r2SCAN predicts that Fe2Ir3 (C2/m) (spins parallel) has a density of states within about 0.4 eV of the Fermi level of 0.913 states/eV per atom, a spin polarisation near the Fermi level of -13.65 % and a largest spin moment on one atom of 3.073 μB.
r2SCAN predicts that C₁₂H₁₆Cl₂AgN₄O₈ (P1̄) has a density of states within about 0.4 eV of the Fermi level of 0.066 states/eV per atom.
PBEsol gives pyrochlore Y₂V₂O₇ (+0.75% biaxial strain in the (111) plane) a density of states within about 0.4 eV of the Fermi level of 0.478 states/eV per atom, a spin polarisation near the Fermi level of 98.02 %, a largest spin moment on one atom of 0.841 μB, an energy relative to the unstrained cell of 1.188 meV/atom and a mean in-plane stress, positive in tension of 2.428 GPa.
PBEsol predicts that NbVF₆ (I4/mmm) (+2% biaxial strain in the (110) plane, other dimensions held) has a density of states within about 0.4 eV of the Fermi level of 0.532 states/eV per atom, a largest spin moment on one atom of 2.292 μB, an energy relative to the unstrained cell of 9.250 meV/atom and a mean in-plane stress, positive in tension of 4.702 GPa.
HSE06 predicts that CaMoO3 (I4/mcm) (on the lattice of SrMoO3) has a density of states within about 0.4 eV of the Fermi level of 0.344 states/eV per atom.
PBEsol predicts that Ta₂Ir₅RuGe₄ (I4/mmm) (+2.4% biaxial strain in the (001) plane, other dimensions held) has a density of states within about 0.4 eV of the Fermi level of 0.568 states/eV per atom, an energy relative to the unstrained cell of 29.55 meV/atom and a mean in-plane stress, positive in tension of 12.50 GPa.
PBEsol predicts that NbMoCo (P1) has a density of states within about 0.4 eV of the Fermi level of 1.066 states/eV per atom and an energy relative to the I4mm order of 61.51 meV/atom.
r2SCAN+rVV10 gives Y₃Pt₄As₄ (Immm) (on the lattice of Y3Ni4As4) a density of states within about 0.4 eV of the Fermi level of 0.349 states/eV per atom.
r2SCAN gives Pd9NiIn2 (P4/mmm) a density of states within about 0.4 eV of the Fermi level of 0.850 states/eV per atom, a spin polarisation near the Fermi level of -24.33 % and a largest spin moment on one atom of 0.977 μB.
r2SCAN gives Fe₄Ir₈In₃Ga (Pm3̄m) (on the lattice of Fe4Co8In3Ga) a density of states within about 0.4 eV of the Fermi level of 0.529 states/eV per atom, a spin polarisation near the Fermi level of -63.41 % and a largest spin moment on one atom of 3.290 μB.
PBEsol gives BaAgNiAl5 (C2/m) (-0.75% uniaxial strain along [010]) a density of states within about 0.4 eV of the Fermi level of 0.325 states/eV per atom, an energy relative to the unstrained cell of 0.418 meV/atom and a uniaxial stress, positive in tension of -0.863 GPa.
PBEsol predicts that CaRuNi₃O₈ (R3̄m) has a density of states within about 0.4 eV of the Fermi level of 0.694 states/eV per atom, a spin polarisation near the Fermi level of -2.28 % and a largest spin moment on one atom of 0.922 μB.